Computed values

NiRu2Sc3Sn3, thin (10-10)-oriented layer, roughly 13 angstroms thick, using the ordered phase's crystallographic axes, outermost scandium atoms replaced by titanium by DFT-PBEsol -> near-Fermi-level density of states (DOS, window half-width ≈ 0.2 eV) 0.658 states/eV per atom